formula; space group; theory; formation enthalpy [eV atom⁻¹]
Ag7SeS2F2; Imm2; r²SCAN; -0.41
K6PuO6; R-3; r2SCAN+U; -1.99